Crystal, Space group, Method, Remark, Result
Ga2Al6N4Sb3As, "Cm, no. 8", SevenNet-0 (machine-learned potential), doubtful: it relaxed to a cell whose proportions differ from the given one's by over 8%, formation enthalpy -0.4 eV/atom
Sc5Ge3, "P63/mcm, no. 193", r²SCAN, -, "near-Fermi-level density of states (DOS, window half-width ≈ 0.4 eV) 0.575 states/eV per atom"